Simulation summary

Crystal & Symmetry & Theory & Atomic volume [Å³/atom] \\
\hline
KLaO6Zr2 & #123 & MACE-MPA-0 (machine-learned potential) & 14.5 \\